Ta(NH)Cl5* → Ta(HCl)NCl4* on the N-terminated ε-TaN(10-11) surface / harmonic transition-state theory on rev-vdW-DF2 (remark: this method missed its lab check on barriers; the path may rise further; only an estimate, as no saddle converged) / log10 kf(200 °C) in s⁻¹ 3.8 / log10 kf(300 °C) in s⁻¹ 6.0 / log10 kf(400 °C) in s⁻¹ 7.5 / log₁₀ of the backward rate constant kb (s⁻¹) at 300 °C 13.1
conversion of surface-bound MoO2Br2 and BH2 into surface-bound MoO2Br and BH2Br on Mo(111) / harmonic transition-state theory on r²SCAN+rVV10//rev-vdW-DF2 (remark: the same calculation in rev-vdW-DF2 missed its lab check on barriers; only an estimate, as no saddle converged; a reactant or product has no intact minimum) / base-10 logarithm of the per-site forward rate constant in s⁻¹ at 200 °C and unit coverages -5.7 / base-10 logarithm of the per-site forward rate constant in s⁻¹ at 300 °C and unit coverages -2.5 / base-10 logarithm of the per-site forward rate constant in s⁻¹ at 400 °C and unit coverages -0.2
reaction Ru(chd)* → Ru(cyclo[CH2CHCHCHCHCH])* + H* on Al-terminated RuAl(100), chd: 1,3-cyclohexadiene / harmonic transition-state theory on RPBE//rev-vdW-DF2 (remark: the barrier may be too low, as DFT didn't follow the whole path) / log10 kf(200 °C) in s⁻¹ 8.4 / log10 kf(300 °C) in s⁻¹ 9.3 / log10 kf(400 °C) in s⁻¹ 9.8 / log10 of the backward rate constant in site⁻¹ s⁻¹ at 300 °C and unit coverages 9.9
the reaction cyclo[CH(O)CH2CHCHCHCH2CH2CH]* → cyclo[CH2CH2CHCHCH2CHCHCH]* + O* on Cu(111) / harmonic transition-state theory on optB88-vdW//rev-vdW-DF2 (remark: the same calculation in rev-vdW-DF2 missed its lab check on barriers) / log10 kf(200 °C) in s⁻¹ 5.2 / log10 kf(300 °C) in s⁻¹ 6.7 / log10 kf(400 °C) in s⁻¹ 7.7 / log10 of the backward rate constant in site⁻¹ s⁻¹ at 300 °C and unit coverages 3.5
dissociation of Al(CH3CH(CH2)CH3)2(Me-amd)* into Al(CH3CH(CH2)CH3)(Me-amd)* and CH3CH(CH2)CH3* on Al/Ni-terminated NiAl(110), Me-amd: N,N'-dimethylacetamidinate / harmonic transition-state theory on optB88-vdW//rev-vdW-DF2 (remark: the same calculation in rev-vdW-DF2 missed its lab check on barriers) / log10 kf(200 °C) in s⁻¹ 10.4 / log10 kf(300 °C) in s⁻¹ 10.9 / log10 kf(400 °C) in s⁻¹ 11.3 / log10 of the backward rate constant in site⁻¹ s⁻¹ at 300 °C and unit coverages 7.9 / log10 of the fraction of gas-phase collisions with the surface that lead to reaction at 300 °C 0.0
HCOOH(ad) → HCOO(ad) + H(ad) on EtCp/Ru(0001) (EtCp precoverage 1.3 × 10¹⁴ cm⁻²), 1.59 nm² surface supercell / harmonic transition-state theory on rev-vdW-DF2 (remark: this method missed its lab check on clean surfaces' barriers) / log10 kf(200 °C) in s⁻¹ 12.7 / log10 kf(300 °C) in s⁻¹ 12.7 / log10 kf(400 °C) in s⁻¹ 12.8 / log10 of the backward rate constant in site⁻¹ s⁻¹ at 300 °C and unit coverages 2.3
elementary step Si2Cl6_ad → 2 SiCl3_ad on Si-terminated Mo3Si(110) / harmonic transition-state theory on r²SCAN+rVV10//rev-vdW-DF2 (remark: the same calculation in rev-vdW-DF2 missed its lab check on barriers; only an estimate, as no saddle converged) / log10 kf(200 °C) in s⁻¹ 7.5 / log10 kf(300 °C) in s⁻¹ 8.5 / log10 kf(400 °C) in s⁻¹ 9.2 / log10 of the backward rate constant in site⁻¹ s⁻¹ at 300 °C and unit coverages -8.0 / log10 of the fraction of gas-phase collisions with the surface that lead to reaction at 300 °C -3.0
COOH* -> CO2* + H* on IrSi(011) with Si termination, in the b < a < c setting / harmonic transition-state theory on optB88-vdW//rev-vdW-DF2 (remark: the same calculation in rev-vdW-DF2 missed its lab check on barriers) / log10 kf(200 °C) in s⁻¹ 6.5 / log10 kf(300 °C) in s⁻¹ 7.6 / log10 kf(400 °C) in s⁻¹ 8.4 / log10 of the backward rate constant in site⁻¹ s⁻¹ at 300 °C and unit coverages 5.1
the reaction Ti(NH3)I4* → Ti(NH2)I4* + H* on N/Ti-terminated TiN(100) / harmonic transition-state theory on rev-vdW-DF2 (remark: this method missed its lab check on barriers) / log10 kf(200 °C) in s⁻¹ -3.0 / log10 kf(300 °C) in s⁻¹ -0.4 / log10 kf(400 °C) in s⁻¹ 1.5 / log10 of the backward rate constant in site⁻¹ s⁻¹ at 300 °C and unit coverages 5.6
the reaction CHCCH* → CHC* + CH* on Ni/Si-terminated NiSi(111) / harmonic transition-state theory on optB88-vdW//rev-vdW-DF2 (remark: the same calculation in rev-vdW-DF2 missed its lab check on barriers; the barrier may be too low, as DFT didn't follow the whole path) / log10 kf(200 °C) in s⁻¹ -6.3 / log10 kf(300 °C) in s⁻¹ -2.9 / log10 kf(400 °C) in s⁻¹ -0.5 / log10 of the backward rate constant in site⁻¹ s⁻¹ at 300 °C and unit coverages 2.4
dissociation of adsorbed MoO2(NH)Br into adsorbed MoO2NBr and H on Mo/N-terminated β-Mo2N(001) / harmonic transition-state theory on r²SCAN+rVV10//rev-vdW-DF2 (remark: the same calculation in rev-vdW-DF2 missed its lab check on barriers; the program warned about an electronic state) / log10 kf(200 °C) in s⁻¹ -3.7 / log10 kf(300 °C) in s⁻¹ -0.7 / log10 kf(400 °C) in s⁻¹ 1.4
reaction Ta(CH3)3Cl2* + AlCl2* → Ta(CH3)3Cl* + AlCl3* on the Al-terminated Al3Ta(110) surface / harmonic transition-state theory on r²SCAN+rVV10//rev-vdW-DF2 (remark: the same calculation in rev-vdW-DF2 missed its lab check on barriers; an adsorbed state has a lower form, perhaps behind a barrier; the barrier may be too low, as DFT didn't follow the whole path; no saddle, as the path falls straight to the products) / base-10 logarithm of the per-site forward rate constant in s⁻¹ at 200 °C and unit coverages 7.0 / base-10 logarithm of the per-site forward rate constant in s⁻¹ at 300 °C and unit coverages 7.6 / base-10 logarithm of the per-site forward rate constant in s⁻¹ at 400 °C and unit coverages 8.0